First-principles data

LAK on r²SCAN geometries run on β-Ga2O3 (C2/m) with Ta on 8.33% of the Ga sites (3.2×10²¹ cm⁻³), periodic array of neutral dopants, site beside 6 O, at the undoped r2SCAN lattice, no spin-orbit coupling (remark: the same calculation in HSE06 missed its lab check; dopant states pin the Fermi level, so the carrier count is an estimate) finished: optical effective mass along a (undoped host with as many electrons in rigid bands) = 0.531 m_e, optical effective mass along b (undoped host with as many electrons in rigid bands) = 0.505 m_e, optical effective mass normal to a and b (undoped host with as many electrons in rigid bands) = 0.506 m_e
LAK on r²SCAN geometries run on β-Ga2O3:Sn (C2/m, [Sn] = 9.5×10²⁰ cm⁻³, on 2.5% of Ga sites), charge-neutral periodic doping, site bonded to 6 oxygen atoms, cell fixed to the undoped r2SCAN lattice, no spin-orbit interaction (remark: the same calculation in HSE06 missed its lab check) finished: optical effective mass along a (undoped host with as many electrons in rigid bands) = 0.436 m_e, optical effective mass along b (undoped host with as many electrons in rigid bands) = 0.425 m_e, optical effective mass normal to a and b (undoped host with as many electrons in rigid bands) = 0.419 m_e
TASK on r²SCAN geometries run on monoclinic β-Ga2O3 (C2/m) with 4.17% of the Ga atoms replaced by Ta (1.6×10²¹ cm⁻³), charge-neutral periodic doping, site bonded to 6 oxygen atoms, cell fixed to the undoped r2SCAN lattice, no spin-orbit interaction (remark: the same calculation in HSE06 missed its lab check; dopant states pin the Fermi level, so the carrier count is an estimate) finished: optical effective mass along a (undoped host with as many electrons in rigid bands) = 0.478 m_e, optical effective mass along b (undoped host with as many electrons in rigid bands) = 0.452 m_e, optical effective mass normal to a and b (undoped host with as many electrons in rigid bands) = 0.447 m_e
TASK on r²SCAN geometries run on monoclinic β-Ga2O3 (C2/m) with 2.78% of the O atoms replaced by Cl (1.6×10²¹ cm⁻³), dopants: neutral and periodic, site neighbors: 3 Ga (1 tetrahedral), lattice: undoped r2SCAN, site symmetry: m, SOC: off (remark: the same calculation in HSE06 missed its lab check) finished: optical effective mass along a (undoped host with as many electrons in rigid bands) = 0.517 m_e, optical effective mass along b (undoped host with as many electrons in rigid bands) = 0.482 m_e, optical effective mass normal to a and b (undoped host with as many electrons in rigid bands) = 0.480 m_e
DFT (r2SCAN) run on β-Ga2O3 (C2/m) with W on 8.33% of the Ga sites (3.2×10²¹ cm⁻³), periodic array of neutral dopants, site beside 6 O, at the undoped r2SCAN lattice, site symmetry m, no spin-orbit coupling (remark: the same calculation in HSE06 missed its lab check; dopant states pin the Fermi level, so the carrier count is an estimate) finished: optical effective mass along a (undoped host with as many electrons in rigid bands) = 0.318 m_e, optical effective mass along b (undoped host with as many electrons in rigid bands) = 0.318 m_e, optical effective mass normal to a and b (undoped host with as many electrons in rigid bands) = 0.306 m_e
HSE06 on r²SCAN geometries run on β-Ga2O3:Hf (C2/m, [Hf] = 9.5×10²⁰ cm⁻³, on 2.5% of Ga sites), charge-neutral periodic doping, site bonded to 6 oxygen atoms, cell fixed to the undoped r2SCAN lattice, no spin-orbit interaction (remark: this method missed its lab check) finished: optical effective mass along a (undoped host with as many electrons in rigid bands) = 0.424 m_e, optical effective mass along b (undoped host with as many electrons in rigid bands) = 0.410 m_e, optical effective mass normal to a and b (undoped host with as many electrons in rigid bands) = 0.405 m_e
DFT (r2SCAN) run on β-Ga2O3 (C2/m) with Hf on 4.17% of the Ga sites (1.6×10²¹ cm⁻³), periodic array of neutral dopants, site beside 6 O, at the undoped r2SCAN lattice, site symmetry m, no spin-orbit coupling (remark: the same calculation in HSE06 missed its lab check) finished: optical effective mass along a (undoped host with as many electrons in rigid bands) = 0.501 m_e, optical effective mass along b (undoped host with as many electrons in rigid bands) = 0.479 m_e, optical effective mass normal to a and b (undoped host with as many electrons in rigid bands) = 0.475 m_e